DFT results

crystal  space group  method  calculated band gap [eV]  experiment
Sr4GeBr4  C2/m  HSE06 hybrid DFT  0.92  -
tetragonal Th3Bi2N2  #139  r2SCAN meta-GGA  0.00  -
LT-Mg2NiH4  -  HSE06 hybrid DFT  2.50  band gap = 1.68 eV (low-temperature monoclinic, powder, resistivity and reflection)
orthorhombic Ca3Ir2Ga2  #57  r2SCAN meta-GGA  0.00  -
wurtz-stannite Cu2HgSiS4  -  r2SCAN meta-GGA  0.74  -
BaRh2Si9  C2/c  HSE06 hybrid DFT  0.35  -
rhombohedral GeTe  -  r2SCAN+rVV10  0.51  optical gap = 0.8 eV (crystalline, approximate absorption edge, probably Burstein-shifted above the true gap)
cubic Ca3AsBr3  #221  HSE06 hybrid DFT  2.53  -
tetragonal YIn(PO4)2  #119  G0W0 with spin-orbit coupling  6.42  -
Ba6Y2Al4O15  P2/c  HSE06 hybrid DFT  5.55  -
Ba3In2WO9  P-3m1  HSE06 hybrid DFT  3.84  -
monoclinic Y7ScO12  #15  r2SCAN meta-GGA  4.53  -
tetragonal Pb8Te  #139  r2SCAN meta-GGA  0.00  -
2H-PbI2  -  HSE06 hybrid DFT  2.93  band gap = 2.3 eV (hexagonal, 300 K, direct)
orthorhombic SrAl2Se4  #66  G0W0 with spin-orbit coupling  4.70  -
triclinic Gd2Ge2O7  #1  HSE06 hybrid DFT  5.21  -